DFT results

Q: What does HSE06 give for Al incorporated on the Zn sublattice (Al$_{\mathrm{Zn}}$) (site 3 of 3) in ordered Hg$_{0.4}$Zn$_{0.6}$S (Cm, #8) (1/9 substitution) (remark: doubtful: it includes the strain energy of another functional's geometry)?
A: The substitutional energy is 0.37 eV.

Q: What does HISS give for a neutral Al interstitial in Sr2Zn7Al (P-4m2) (30-atom cell)?
A: The mean density of states in a window of roughly ±0.4 eV centred on E$_F$ is 0.348 states/eV per atom.

Task: estimate the r2SCAN result for Fe incorporated on the Mn sublattice (Fe$_{\mathrm{Mn}}$) in TiMnCoSn (F-43m, #216) (1/8 substitution).
Answer: unit-cell edge length a 6.214 angstrom and lattice volume change on a per-atom basis 9.795 %

Q: What does r2SCAN give for Ge incorporated on the In sublattice (Ge$_{\mathrm{In}}$) (site 3 of 7) in In$_7$NP$_6$ (Cm, #8) (1/21 substitution)?
A: The unit-cell edge length a is 7.074 angstrom, the b is 4.083 angstrom, the cell length c is 23.50 angstrom, the average nearest-neighbor distance at the 4-coordinate dopant site is 2.370 angstrom and the lattice volume change on a per-atom basis is -0.542 %.

Q: What does r2SCAN give for Y2Ir4RhB4 (Fmmm)?
A: The unit-cell edge length a is 5.483 angstrom, the b is 9.687 angstrom and the cell length c is 11.35 angstrom.

Q: What does r2SCAN give for the neutral Cu interstitial (Cu$_{\mathrm{i}}$) in ordered Hg$_{0.125}$Zn$_{0.875}$S (Cm, #8) (32 atoms per supercell)?
A: The maximum displacement of a host atom from its unrelaxed position is 0.819 angstrom.

Q: What does optPBE-vdW give for a neutral Mo vacancy defect (Vac$_{\mathrm{Mo}}$) in MoFeGa (P-62m, #189) (27 atoms per supercell)?
A: The mean density of states in a window of roughly ±0.4 eV centred on E$_F$ is 0.752 states/eV per atom, the spin polarization near the Fermi level is -0.49 %, the net μ$_{spin}$ per cell is 0.207 μB and the highest spin moment of any atom is 0.752 μB.

Q: What does HSE06+D3(BJ) give for I substituting for Te (6-fold site) in hexagonal Sb2Te (P-3m1) (1 in 12) (remark: doubtful: it includes the strain energy of another functional's geometry)?
A: The substitutional energy is 0.20 eV.

Task: estimate the PBEsol result for a (110)-oriented CoB surface (Pnma, #62) (5.2-Å-thick slab).
Answer: surface energy γ 3.19 J m-2

Task: estimate the PBEsol result for the (010) surface of WRh5 (Amm2) (6.8 Å film).
Answer: mean density of states in a window of roughly ±0.2 eV centred on E$_F$ 1.383 states/eV per atom

Task: estimate the r2SCAN result for the (10-10) surface of HfNiAl (P-62m) (17.7 Å film).
Answer: mean nearest-neighbor separation 2.528 angstrom, film thickness t from the outermost nuclear positions 16.42 angstrom and shortest nearest-neighbor distance 2.406 angstrom

Q: What does B1WC give for Sn2WMoS8 (P3m1)?
A: The calculated maximum gap around the Fermi energy is 0.609 eV and the calculated energy gap between occupied and unoccupied states is 0.609 eV.

Q: What does MACE-MPA-0 (machine-learned potential) give for Hf6MnAs2 (P-62m)?
A: The enthalpy of formation is -0.63 eV/atom.

Task: estimate the HSE06 result for Pt substituting for Cu in Cu2ZnSnS4 (I-42m) (1 in 10).
Answer: calculated maximum gap around the Fermi energy 0.619 eV and calculated energy gap between occupied and unoccupied states 0.000 eV

Task: estimate the HSE06 result for Na incorporated on the Al sublattice (Na$_{\mathrm{Al}}$) in gamma′-Cu$_3$Al (12.5% Na-doped).
Answer: mean density of states in a window of roughly ±0.4 eV centred on E$_F$ 0.247 states/eV per atom

Task: estimate the OFR2 result for P incorporated on the S sublattice (P$_{\mathrm{S}}$) (site 4 of 4) in Zr$_2$CoS$_4$ (Cm, #8) (25% P-doped).
Answer: mean density of states in a window of roughly ±0.4 eV centred on E$_F$ 0.331 states/eV per atom, spin polarization near the Fermi level -65.39 %, net μ$_{spin}$ per cell 1.986 μB and highest spin moment of any atom 1.723 μB